Relaxed structures from a DFT study of interstitial H near the interface of HfO2 on GaAs(110)

They can include metastable forms and reference structures, such as a clean host or a free molecule. Learned potentials proposed many of the starting structures, and made any amorphous part.

A periodic cell (As48Ga48H5Hf39O78, charge +1), relaxed in r2SCAN:
218
Lattice="11.3358 0 0 0 12.0234 0 -0.0142 0.5917 27.5038" pbc="T T T"
As 7.057 0.133 0.001
Ga 8.226 2.283 0.116
As 1.248 0.128 0.296
As 6.881 4.388 0.282
Ga 2.83 2.071 0.43
As 1.315 4.07 0.422
Ga 8.749 10.453 0.525
Ga 8.478 6.186 0.602
Ga 2.651 10.166 0.571
As 1.283 8.096 0.704
As 7.356 8.409 0.734
Ga 2.628 6.053 0.783
Ga 5.844 0.214 2.208
As 9.816 2.21 2.197
Ga 0.039 0.273 2.412
As 4.286 2.142 2.415
Ga 5.644 4.195 2.427
As 4.293 10.277 2.375
Ga 11.293 4.132 2.454
As 4.309 6.231 2.5
As 9.917 6.186 2.548
Ga 5.665 8.277 2.561
As 9.991 10.295 2.588
Ga 11.256 8.226 2.697
Ga 8.51 2.182 4.311
As 1.432 0.248 4.439
As 7.073 0.196 4.355
As 1.449 4.185 4.404
As 7.072 4.171 4.422
Ga 2.855 10.269 4.415
Ga 2.912 2.194 4.452
Ga 2.847 6.212 4.496
Ga 8.46 6.18 4.514
As 7.1 8.225 4.521
Ga 8.494 10.252 4.52
As 1.461 8.232 4.555
As 9.92 2.205 6.343
Ga 5.679 0.198 6.381
Ga 0.019 4.198 6.403
As 4.245 10.232 6.436
Ga 0.011 0.215 6.463
As 4.266 2.194 6.479
Ga 5.676 4.193 6.454
As 4.272 6.205 6.489
As 9.929 6.202 6.467
Ga 0.008 8.215 6.535
Ga 5.661 8.229 6.5
As 9.941 10.223 6.498
As 7.107 0.18 8.37
Ga 8.505 2.202 8.362
As 1.45 4.205 8.386
As 1.402 0.2 8.494
Ga 2.837 2.184 8.48
As 7.084 4.199 8.454
Ga 2.858 6.208 8.505
Ga 8.501 6.206 8.468
As 1.44 8.201 8.514
As 7.088 8.222 8.487
Ga 2.826 10.231 8.455
Ga 8.535 10.207 8.511
As 9.966 2.217 10.34
Ga 5.667 12.205 10.348
Ga 0.053 4.212 10.372
Ga 5.623 4.191 10.447
As 4.234 2.169 10.49
As 4.255 6.221 10.529
As 9.924 6.187 10.458
Ga 0.044 8.156 10.533
Ga 5.64 8.248 10.47
As 4.195 10.231 10.474
As 9.988 10.174 10.517
Ga 0.011 12.223 10.546
As 7.268 12.193 12.217
Ga 8.486 2.286 12.258
As 1.514 4.178 12.335
As 7.023 4.203 12.442
Ga 8.378 6.224 12.366
As 7.016 8.238 12.473
Ga 8.56 10.13 12.504
Ga 2.729 10.218 12.496
Ga 2.903 2.142 12.59
As 1.45 8.122 12.569
As 1.361 12.241 12.638
Ga 2.962 6.151 12.656
Ga 5.655 12.109 13.934
As 10.009 2.333 14.212
Ga 11.314 4.492 14.152
As 9.666 6.241 14.415
Ga 11.173 8.197 14.414
As 4.141 10.234 14.418
Ga 5.685 4.168 14.524
Ga 5.64 8.255 14.526
As 4.331 2.073 14.581
Ga 11.123 12.221 14.617
As 9.786 10.191 14.687
As 4.288 6.189 14.765
H 8.952 2.385 15.295
O 1.153 5.033 15.436
O 6.473 11.675 15.598
H 6.581 8.487 15.751
O 7.023 4.138 15.955
O 0.407 8.015 16.317
O 0.088 0.722 16.511
Hf 4.377 11.928 16.618
Hf 8.33 5.62 16.735
Hf 1.57 6.255 16.812
O 8.663 7.885 17.225
O 9.068 3.826 17.31
Hf 10.237 9.057 17.323
O 6.531 6.308 17.439
Hf 7.244 11.618 17.372
O 3.091 1.19 17.476
O 5.867 1.199 17.468
O 2.734 10.751 17.487
Hf 10.399 2.336 17.616
Hf 6.93 2.873 17.607
O 3.243 7.499 17.633
O 8.546 1.311 17.678
O 2.891 4.926 17.717
O 5.384 10.518 17.806
O 8.981 10.651 17.808
O 5.1 3.785 17.855
O 0.24 5.542 18.044
Hf 4.638 5.952 18.009
Hf 1.305 12.2 18.052
O 1.093 2.478 18.197
Hf 3.216 3.028 18.373
Hf 3.705 9.298 18.478
O 0.051 10.439 18.693
O 8.714 5.948 18.763
Hf 7.418 7.561 18.944
O 10.824 0.958 19.124
O 10.64 7.944 19.058
O 5.273 7.745 19.264
O 7.275 11.803 19.487
Hf 10.556 5.936 19.635
Hf 9.355 11.698 19.575
O 7.163 3.22 19.654
O 10.431 3.481 19.673
O 2.15 9.07 19.868
O 7.697 9.272 19.885
O 1.933 0.671 19.987
O 4.345 2.128 20.041
O 4.929 5.217 19.984
O 2.269 3.746 20.057
O 4.195 10.368 20.232
Hf 0.727 2.416 20.422
Hf 0.163 9.165 20.372
Hf 6.282 10.491 20.608
Hf 8.788 3.395 20.908
O 7.242 6.824 20.86
O 8.945 1.257 20.957
Hf 5.537 3.435 20.954
O 0.675 6.382 21.05
O 10.127 10.619 21.099
Hf 3.494 0.573 21.233
O 9.423 5.285 21.238
Hf 5.254 6.752 21.286
O 3.291 7.066 21.451
Hf 2.263 5.16 21.558
O 5.433 12.105 21.605
O 10.047 8.036 21.687
Hf 3.122 9.154 21.74
O 5.304 8.819 21.878
O 0.186 1.275 22.08
O 0.895 3.696 22.113
O 7.222 4.342 22.12
O 4.131 4.291 22.248
O 1.145 8.922 22.244
O 7.508 10.818 22.343
O 2.917 1.861 22.587
Hf 8.207 6.246 22.578
O 3.075 11.047 22.591
O 5.95 2.307 22.71
Hf 9.198 9.575 22.737
Hf 9.69 0.876 22.833
O 9.337 2.981 22.837
Hf 0.206 7.245 23.065
O 5.822 6.543 23.265
O 7.747 8.255 23.349
O 1.791 5.892 23.389
Hf 6.268 12.264 23.394
O 10.006 6.045 23.631
Hf 0.937 2.421 23.744
Hf 5.822 8.691 23.842
O 10.029 11.136 23.8
Hf 4.215 3.018 23.947
O 7.929 1.115 24.027
Hf 7.636 3.152 23.987
O 3.573 8.777 23.952
O 10.251 8.596 24.182
O 5.55 10.596 24.323
O 4.608 0.957 24.5
O 7.821 5.303 24.47
O 10.703 1.45 24.601
Hf 3.403 11.41 24.571
O 1.714 12.458 24.672
O 2.423 3.211 24.827
O 4.012 5.012 24.804
O 0.188 4.219 24.896
O 5.942 3.518 25.008
Hf 5.84 5.563 25.184
O 0.872 7.272 25.175
Hf 2.035 5.248 25.293
O 0.945 9.889 25.311
Hf 9.827 5.085 25.392
Hf 11.292 11.684 25.403
O 5.796 7.619 25.635
Hf 2.521 8.547 25.646
O 8.824 3.367 25.78
Hf 10.717 8.59 26.087
O 3.42 10.308 26.303
O 3.15 6.802 26.403
H 5.892 8 26.521
O 9.713 6.804 26.559
O 10.005 10.447 26.61
H 3.878 2.653 26.783
H 6.441 9.355 27.073

A periodic cell (As48Ga48H5Hf39O78, net moment 1 μB), relaxed in r2SCAN:
218
Lattice="11.3358 0 0 0 12.0234 0 -0.0142 0.5917 27.5038" pbc="T T T"
Ga 8.297 2.185 0.089
As 1.263 0.105 0.31
Ga 2.851 2.045 0.433
As 1.352 4.037 0.426
As 7.007 4.313 0.4
Ga 8.714 10.363 0.494
Ga 8.545 6.201 0.643
Ga 2.666 10.147 0.572
As 1.306 8.069 0.714
As 7.345 8.318 0.666
Ga 2.663 6.022 0.775
Ga 5.866 0.176 2.208
As 9.85 2.163 2.215
Ga 0.051 0.212 2.417
As 4.314 2.106 2.423
As 4.324 10.233 2.37
Ga 0.008 4.08 2.452
Ga 5.677 4.154 2.49
As 4.343 6.195 2.499
Ga 5.713 8.232 2.519
As 9.982 6.132 2.58
As 9.982 10.242 2.565
Ga 11.285 8.197 2.702
Ga 8.539 2.145 4.321
As 1.457 0.202 4.442
As 7.099 0.162 4.358
As 1.485 4.146 4.414
Ga 2.895 10.232 4.411
Ga 2.938 2.152 4.453
As 7.111 4.14 4.465
Ga 2.88 6.178 4.487
Ga 8.495 6.155 4.519
As 7.122 8.192 4.507
Ga 8.519 10.215 4.514
As 1.493 8.202 4.561
Ga 5.708 0.171 6.383
As 9.95 2.177 6.351
Ga 0.048 4.173 6.404
As 4.275 10.205 6.439
Ga 0.041 0.184 6.465
As 4.291 2.164 6.484
Ga 5.698 4.166 6.475
As 4.296 6.18 6.492
As 9.959 6.178 6.477
Ga 0.039 8.191 6.537
Ga 5.692 8.201 6.489
As 9.965 10.196 6.496
Ga 8.532 2.183 8.367
As 1.474 4.188 8.392
As 7.133 12.185 8.374
Ga 2.86 2.165 8.481
As 7.109 4.18 8.47
Ga 2.883 6.192 8.506
Ga 8.527 6.188 8.473
As 1.464 8.185 8.521
As 7.112 8.203 8.483
Ga 2.853 10.213 8.455
Ga 8.56 10.188 8.509
As 1.426 12.204 8.5
As 9.99 2.206 10.344
Ga 5.689 12.195 10.35
Ga 0.077 4.203 10.377
As 4.252 2.159 10.492
Ga 5.642 4.181 10.456
As 4.274 6.212 10.533
As 9.946 6.177 10.463
Ga 0.067 8.148 10.541
Ga 5.661 8.238 10.465
As 4.215 10.222 10.477
As 10.009 10.164 10.517
Ga 0.035 12.211 10.552
As 7.286 12.194 12.216
Ga 8.507 2.285 12.26
As 1.532 4.179 12.341
As 7.041 4.2 12.447
Ga 8.395 6.221 12.368
As 7.036 8.238 12.464
Ga 8.578 10.132 12.503
Ga 2.75 10.216 12.503
Ga 2.915 2.138 12.59
As 1.465 8.123 12.58
As 1.375 12.237 12.648
Ga 2.98 6.152 12.664
Ga 5.677 12.115 13.939
As 10.025 2.348 14.211
Ga -0.006 4.509 14.158
As 9.675 6.251 14.418
Ga 11.179 8.208 14.423
As 4.165 10.239 14.418
Ga 5.698 4.173 14.53
Ga 5.659 8.258 14.518
As 4.346 2.076 14.571
Ga 11.126 12.236 14.634
As 9.794 10.204 14.683
As 4.31 6.195 14.761
H 8.972 2.403 15.299
O 1.172 5.079 15.425
O 6.498 11.704 15.595
H 6.61 8.49 15.733
O 7.023 4.144 15.957
O 0.399 8.038 16.32
O 0.074 0.736 16.518
Hf 4.364 11.956 16.621
Hf 8.324 5.641 16.74
Hf 1.551 6.277 16.835
O 8.655 7.919 17.216
O 9.062 3.846 17.313
Hf 10.235 9.091 17.334
O 6.523 6.324 17.428
Hf 7.23 11.636 17.386
O 3.074 1.215 17.472
O 5.848 1.219 17.468
O 2.729 10.777 17.477
Hf 10.382 2.355 17.647
Hf 6.918 2.892 17.621
O 3.223 7.516 17.625
O 8.522 1.338 17.691
O 2.877 4.945 17.719
O 5.083 3.805 17.848
O 5.371 10.537 17.774
O 8.977 10.685 17.822
O 0.21 5.551 18.041
Hf 4.629 5.97 18.006
Hf 1.288 12.21 18.063
O 1.07 2.49 18.204
Hf 3.2 3.046 18.384
Hf 3.701 9.32 18.475
O 8.702 5.979 18.748
O 0.073 10.441 18.67
Hf 7.409 7.601 18.931
O 10.799 0.961 19.138
O 10.626 7.962 19.052
O 5.268 7.793 19.22
O 7.239 11.826 19.493
Hf 10.532 5.953 19.644
Hf 9.31 11.727 19.613
O 7.153 3.248 19.658
O 10.409 3.491 19.684
O 2.151 9.09 19.86
O 7.686 9.309 19.884
O 1.919 0.694 19.991
O 4.333 2.162 20.038
O 4.916 5.255 19.974
O 2.24 3.769 20.051
O 4.191 10.408 20.215
Hf 0.709 2.43 20.442
Hf 0.16 9.178 20.37
Hf 6.267 10.508 20.65
O 7.239 6.849 20.826
Hf 8.768 3.423 20.94
O 8.92 1.28 20.986
Hf 5.519 3.477 20.959
O 0.658 6.409 21.034
O 10.13 10.628 21.084
Hf 3.484 0.605 21.241
O 9.392 5.314 21.237
Hf 5.249 6.818 21.268
O 3.275 7.086 21.44
Hf 2.255 5.187 21.55
O 5.419 12.136 21.619
O 10.044 8.07 21.677
Hf 3.12 9.184 21.738
O 5.283 8.852 21.865
O 0.146 1.303 22.095
O 0.882 3.715 22.116
O 7.199 4.361 22.121
O 4.091 4.294 22.222
O 1.135 8.938 22.235
O 7.534 10.885 22.338
O 2.884 1.883 22.588
Hf 8.148 6.282 22.592
O 3.05 11.077 22.575
O 5.921 2.345 22.719
Hf 9.19 9.601 22.735
Hf 9.648 0.923 22.88
O 9.302 3.019 22.87
Hf 0.184 7.266 23.055
O 5.852 6.536 23.177
O 7.738 8.29 23.327
O 1.756 5.909 23.369
Hf 6.251 12.29 23.413
O 9.971 6.078 23.621
Hf 0.936 2.437 23.752
O 10.023 11.165 23.805
Hf 5.799 8.65 23.912
O 3.534 8.815 23.929
Hf 4.214 3.072 23.955
Hf 7.565 3.212 24.013
O 7.896 1.163 24.065
O 10.24 8.622 24.182
O 5.526 10.615 24.292
O 4.586 0.978 24.499
O 7.795 5.334 24.499
O 10.703 1.47 24.628
Hf 3.411 11.413 24.56
O 3.987 5.069 24.722
O 1.71 12.463 24.671
O 2.418 3.226 24.847
O 0.172 4.24 24.89
O 5.898 3.54 25.053
O 0.869 7.295 25.158
Hf 2.033 5.271 25.271
Hf 5.787 5.686 25.277
O 0.952 9.893 25.325
Hf 9.802 5.1 25.373
Hf 11.297 11.69 25.4
O 5.736 7.65 25.576
Hf 2.543 8.559 25.645
O 8.814 3.376 25.792
Hf 10.732 8.588 26.079
O 3.417 10.326 26.305
O 3.1 6.792 26.391
O 9.737 6.795 26.571
O 10.014 10.441 26.609
H 3.895 2.595 26.791
H 6.441 8.851 26.966
H 5.278 5.39 27.17
As 7.048 0.674 27.499

A periodic cell (As48Ga48H5Hf39O78, net moment 1 μB), relaxed in r2SCAN:
218
Lattice="11.3358 0 0 0 12.0234 0 -0.0142 0.5917 27.5038" pbc="T T T"
As 7.153 0.254 0.012
Ga 8.497 2.372 0.131
As 1.217 0.16 0.321
As 6.909 4.362 0.251
Ga 2.835 2.086 0.446
As 1.34 4.115 0.438
Ga 8.682 10.434 0.507
Ga 8.467 6.178 0.611
As 7.335 8.367 0.645
Ga 2.648 10.223 0.593
As 1.274 8.133 0.719
Ga 2.591 6.096 0.959
Ga 5.904 0.249 2.184
As 4.304 2.144 2.421
As 9.86 2.183 2.355
Ga 5.681 4.182 2.391
As 4.327 10.302 2.369
Ga 0.04 0.254 2.467
Ga 11.311 4.112 2.492
As 9.934 6.162 2.547
Ga 5.707 8.296 2.508
As 4.361 6.242 2.56
As 9.963 10.283 2.576
Ga 11.232 8.227 2.714
As 7.09 0.208 4.374
Ga 8.55 2.181 4.413
As 1.485 4.191 4.428
As 7.089 4.165 4.424
Ga 2.893 10.261 4.417
As 1.463 0.228 4.465
Ga 2.931 2.189 4.458
Ga 2.875 6.218 4.536
Ga 8.474 6.179 4.506
As 7.115 8.23 4.503
Ga 8.504 10.258 4.526
As 1.475 8.234 4.555
Ga 5.697 0.194 6.387
As 9.949 2.207 6.429
Ga 0.042 4.202 6.417
As 4.269 10.223 6.447
Ga 0.035 0.211 6.481
As 4.285 2.191 6.488
Ga 5.696 4.191 6.45
As 4.299 6.208 6.523
As 9.942 6.203 6.467
Ga 0.023 8.216 6.534
Ga 5.692 8.228 6.492
As 9.957 10.226 6.505
As 7.123 0.18 8.384
Ga 8.525 2.2 8.417
As 1.47 4.209 8.402
As 1.424 0.196 8.512
Ga 2.854 2.185 8.483
As 7.1 4.197 8.461
Ga 2.877 6.211 8.525
Ga 8.52 6.202 8.468
As 1.452 8.2 8.52
As 7.111 8.22 8.488
Ga 2.845 10.225 8.459
Ga 8.554 10.208 8.515
As 9.983 2.216 10.387
Ga 0.069 4.212 10.382
Ga 5.637 4.192 10.448
Ga 5.681 12.202 10.354
As 4.249 2.169 10.494
As 4.272 6.222 10.546
As 9.937 6.185 10.463
Ga 0.056 8.155 10.537
Ga 5.66 8.246 10.469
As 4.211 10.226 10.479
As 10.002 10.174 10.524
Ga 0.029 12.219 10.558
As 7.277 12.194 12.226
Ga 8.494 2.287 12.291
As 1.53 4.179 12.342
As 7.032 4.205 12.446
Ga 8.392 6.223 12.37
As 7.031 8.239 12.473
Ga 8.572 10.132 12.508
Ga 2.741 10.209 12.495
Ga 2.914 2.141 12.589
As 1.457 8.118 12.575
As 1.379 12.235 12.645
Ga 2.976 6.153 12.668
Ga 5.657 12.109 13.936
As 10.029 2.333 14.229
Ga -0.008 4.495 14.156
As 9.675 6.238 14.419
Ga 11.178 8.197 14.418
As 4.147 10.229 14.416
Ga 5.688 4.172 14.522
Ga 5.654 8.258 14.525
As 4.336 2.076 14.578
Ga 11.135 12.214 14.617
As 9.794 10.189 14.685
As 4.301 6.195 14.771
H 8.993 2.376 15.335
O 1.171 5.053 15.427
O 6.47 11.678 15.595
H 6.597 8.492 15.748
O 7.022 4.135 15.945
O 0.406 8.027 16.323
O 0.083 0.706 16.505
Hf 4.362 11.926 16.616
Hf 8.328 5.616 16.736
Hf 1.565 6.263 16.821
O 8.666 7.874 17.214
O 9.058 3.819 17.307
Hf 10.233 9.056 17.334
O 6.528 6.303 17.434
Hf 7.229 11.617 17.377
O 3.073 1.189 17.464
O 5.842 1.196 17.466
O 2.714 10.748 17.482
Hf 10.383 2.323 17.612
Hf 6.912 2.867 17.595
O 3.232 7.496 17.639
O 8.521 1.31 17.659
O 2.882 4.929 17.712
O 5.082 3.79 17.836
O 5.359 10.514 17.783
O 8.97 10.65 17.784
O 0.227 5.549 18.037
Hf 4.634 5.951 18.006
Hf 1.292 12.195 18.052
O 1.077 2.473 18.187
Hf 3.201 3.029 18.367
Hf 3.692 9.3 18.481
O 0.024 10.428 18.708
O 8.707 5.937 18.758
Hf 7.422 7.564 18.936
O 10.807 0.939 19.109
O 10.61 7.939 19.073
O 5.284 7.775 19.243
O 7.255 11.775 19.477
O 7.134 3.212 19.628
Hf 10.548 5.929 19.639
Hf 9.342 11.666 19.578
O 10.426 3.477 19.651
O 2.126 9.075 19.868
O 7.719 9.276 19.872
O 1.927 0.678 19.975
O 4.328 2.145 20.022
O 2.249 3.76 20.046
O 4.916 5.241 19.974
O 4.191 10.345 20.224
Hf 0.715 2.417 20.417
Hf 0.143 9.148 20.395
Hf 6.278 10.459 20.625
O 7.251 6.841 20.845
O 8.932 1.238 20.908
Hf 8.772 3.393 20.871
Hf 5.521 3.455 20.945
O 0.659 6.396 21.052
O 10.115 10.607 21.118
Hf 3.49 0.589 21.222
O 9.421 5.277 21.233
Hf 5.259 6.791 21.276
O 3.281 7.067 21.449
Hf 2.251 5.17 21.557
O 5.418 12.082 21.584
O 10.001 8.014 21.722
Hf 3.106 9.159 21.743
O 5.276 8.821 21.912
O 0.175 1.261 22.058
O 0.884 3.692 22.105
O 7.217 4.34 22.074
O 4.103 4.301 22.248
O 1.12 8.914 22.248
O 7.518 10.831 22.32
O 2.893 1.855 22.579
Hf 8.214 6.268 22.579
O 3.044 11.065 22.565
O 5.892 2.299 22.652
Hf 9.665 0.855 22.792
O 9.329 2.947 22.76
Hf 9.166 9.563 22.77
Hf 0.182 7.231 23.095
O 5.857 6.504 23.195
O 1.77 5.884 23.397
O 7.711 8.27 23.409
Hf 6.247 12.248 23.374
Hf 0.925 2.398 23.725
O 10.012 6.025 23.655
O 9.995 11.132 23.813
Hf 4.22 3.047 23.939
Hf 7.618 3.159 23.918
Hf 5.755 8.617 23.945
O 3.488 8.812 23.947
O 7.907 1.11 23.957
O 10.25 8.588 24.203
O 5.515 10.586 24.292
O 7.816 5.322 24.442
O 4.603 0.98 24.486
Hf 3.392 11.456 24.537
O 10.676 1.444 24.567
O 1.677 12.465 24.672
O 2.416 3.208 24.806
O 0.19 4.189 24.908
O 3.998 5.049 24.878
O 5.931 3.515 24.951
Hf 5.886 5.599 25.18
O 0.894 7.274 25.221
Hf 2.001 5.202 25.285
O 0.896 9.912 25.298
Hf 9.792 5.005 25.433
Hf 11.238 11.706 25.413
O 8.809 3.297 25.56
O 5.528 7.541 25.605
Hf 2.439 8.673 25.631
Hf 10.665 8.564 26.117
O 3.367 10.39 26.286
H 4.184 7.056 26.355
O 9.665 6.821 26.547
O 3.204 6.917 26.514
O 9.987 10.441 26.616
H 3.862 2.644 26.782
H 6.414 8.98 26.956

A periodic cell (As48Ga48H5Hf39O78, net moment 1 μB), relaxed in r2SCAN:
218
Lattice="11.3358 0 0 0 12.0234 0 -0.0142 0.5917 27.5038" pbc="T T T"
As 7.045 0.016 0.012
As 1.253 0.097 0.339
As 1.336 4.02 0.445
Ga 2.847 2.036 0.45
Ga 8.677 10.305 0.513
As 7.295 4.052 0.623
Ga 2.671 10.148 0.596
Ga 8.586 6.141 0.681
As 1.305 8.065 0.724
As 7.349 8.226 0.687
Ga 2.639 6.009 0.797
Ga 5.889 0.139 2.222
As 4.32 2.059 2.441
As 9.869 2.13 2.372
As 4.332 10.197 2.397
Ga 0.056 0.196 2.472
Ga 0.028 4.033 2.51
Ga 5.702 4.088 2.545
As 4.366 6.139 2.492
Ga 5.713 8.187 2.538
As 10.014 6.099 2.615
As 9.981 10.215 2.573
Ga 11.29 8.177 2.726
As 7.111 0.14 4.387
Ga 8.572 2.113 4.44
Ga 2.91 10.187 4.439
As 1.475 0.153 4.48
Ga 2.948 2.109 4.477
As 1.514 4.113 4.452
As 7.125 4.103 4.525
Ga 2.906 6.138 4.502
Ga 8.504 6.124 4.54
As 7.131 8.161 4.524
Ga 8.525 10.188 4.528
As 1.509 8.161 4.576
Ga 5.72 0.139 6.402
Ga 0.062 4.144 6.433
Ga 0.053 0.148 6.497
As 4.304 2.132 6.506
As 9.972 2.146 6.451
Ga 5.703 4.141 6.514
As 9.967 6.146 6.498
As 4.309 6.157 6.517
Ga 0.048 8.156 6.549
Ga 5.707 8.173 6.509
As 4.289 10.173 6.465
As 9.975 10.163 6.51
Ga 8.542 2.156 8.435
As 1.489 4.167 8.415
As 7.144 12.159 8.396
Ga 2.867 2.139 8.494
As 7.117 4.154 8.503
Ga 2.891 6.173 8.526
Ga 8.534 6.161 8.489
As 1.47 8.162 8.536
As 7.125 8.177 8.503
Ga 2.864 10.185 8.474
Ga 8.571 10.162 8.521
As 1.439 12.175 8.527
As 10.001 2.188 10.4
Ga 0.084 4.185 10.391
Ga 5.695 12.175 10.36
As 4.26 2.138 10.504
Ga 5.643 4.164 10.472
As 9.953 6.158 10.477
Ga 0.071 8.128 10.549
Ga 5.669 8.218 10.478
As 10.016 10.145 10.53
As 4.226 10.2 10.493
As 4.28 6.196 10.556
Ga 0.043 12.189 10.57
As 7.289 12.183 12.23
Ga 8.507 2.273 12.3
As 1.542 4.163 12.35
Ga 8.399 6.209 12.374
As 7.045 4.189 12.459
As 7.042 8.226 12.478
Ga 8.578 10.121 12.505
Ga 2.757 10.195 12.509
Ga 2.919 2.122 12.591
As 1.468 8.108 12.587
Ga 2.981 6.14 12.683
As 1.388 12.218 12.657
Ga 5.667 12.102 13.936
As 10.039 2.343 14.238
Ga 0.002 4.507 14.155
As 9.683 6.246 14.419
Ga 11.178 8.21 14.416
As 4.16 10.226 14.431
Ga 5.695 4.166 14.522
Ga 5.67 8.261 14.53
As 4.345 2.069 14.572
Ga 11.139 12.225 14.624
As 9.796 10.202 14.679
As 4.326 6.193 14.777
H 9.007 2.376 15.348
O 1.194 5.105 15.396
O 6.482 11.698 15.596
H 6.609 8.506 15.752
O 7.021 4.146 15.946
O 0.398 8.056 16.316
O 0.069 0.723 16.511
Hf 4.353 11.963 16.616
Hf 8.32 5.637 16.722
Hf 1.539 6.294 16.819
O 8.653 7.932 17.189
O 9.048 3.85 17.311
Hf 10.229 9.106 17.316
O 6.519 6.333 17.412
Hf 7.221 11.646 17.381
O 3.064 1.219 17.47
O 5.832 1.224 17.461
O 2.705 10.782 17.464
Hf 10.37 2.355 17.622
Hf 6.901 2.895 17.604
O 3.208 7.527 17.613
O 8.507 1.345 17.666
O 2.856 4.955 17.705
O 5.062 3.815 17.817
O 5.353 10.549 17.789
O 8.967 10.695 17.802
O 0.187 5.55 18.001
Hf 4.611 5.974 17.952
Hf 1.278 12.221 18.055
O 1.059 2.495 18.185
Hf 3.18 3.058 18.371
Hf 3.671 9.335 18.465
O 8.697 5.994 18.727
O 0.042 10.451 18.682
Hf 7.412 7.62 18.886
O 10.604 7.966 19.04
O 10.788 0.967 19.119
O 5.256 7.816 19.197
O 7.239 11.844 19.483
O 7.122 3.253 19.634
Hf 10.53 5.956 19.614
Hf 9.311 11.721 19.599
O 10.4 3.495 19.657
O 7.665 9.326 19.85
O 4.879 5.275 19.941
O 2.121 9.098 19.854
O 1.902 0.706 19.984
O 4.307 2.182 20.026
O 2.214 3.788 20.037
O 4.155 10.421 20.206
Hf 0.692 2.442 20.43
Hf 0.132 9.175 20.365
Hf 6.245 10.526 20.614
O 7.225 6.871 20.788
Hf 8.751 3.421 20.893
Hf 5.495 3.499 20.945
O 8.913 1.279 20.954
O 0.642 6.439 21.015
O 10.104 10.628 21.092
Hf 3.464 0.623 21.231
O 9.388 5.314 21.195
Hf 5.222 6.87 21.169
O 3.258 7.111 21.437
Hf 2.231 5.203 21.543
O 5.398 12.143 21.59
O 9.998 8.064 21.686
Hf 3.086 9.211 21.736
O 5.26 8.888 21.849
O 0.136 1.309 22.08
O 0.86 3.729 22.104
O 7.187 4.388 22.08
O 4.06 4.302 22.21
O 1.103 8.962 22.23
O 7.494 10.879 22.328
Hf 8.174 6.313 22.524
O 2.851 1.896 22.577
O 3.033 11.1 22.576
O 5.876 2.353 22.674
Hf 9.164 9.612 22.745
O 9.291 3.021 22.806
Hf 9.638 0.926 22.856
O 5.793 6.562 23.111
Hf 0.175 7.285 23.057
O 7.702 8.299 23.31
O 1.73 5.917 23.362
Hf 6.223 12.316 23.385
O 9.976 6.072 23.577
Hf 0.912 2.447 23.741
O 9.988 11.175 23.815
Hf 4.178 3.071 23.934
Hf 5.77 8.726 23.877
O 3.51 8.844 23.927
O 7.871 1.185 24.014
Hf 7.565 3.239 23.959
O 10.22 8.62 24.188
O 5.504 10.654 24.301
O 7.759 5.422 24.43
O 4.561 1.001 24.483
O 10.679 1.481 24.605
Hf 3.377 11.432 24.569
O 3.934 5.091 24.7
O 1.679 12.477 24.678
O 2.393 3.235 24.843
O 0.153 4.253 24.888
O 5.877 3.624 24.967
Hf 5.747 5.766 24.99
O 0.865 7.302 25.157
Hf 9.778 5.122 25.334
Hf 1.989 5.279 25.28
O 0.936 9.907 25.339
Hf 11.263 11.71 25.424
O 5.675 7.66 25.521
O 8.768 3.431 25.611
Hf 2.535 8.565 25.665
Hf 10.721 8.594 26.089
O 3.406 10.335 26.306
O 3.098 6.784 26.407
O 9.728 6.796 26.571
O 9.995 10.431 26.616
H 3.888 2.617 26.797
H 6.456 8.755 26.98
H 6.205 5.057 27.086
Ga 8.721 2.44 27.48
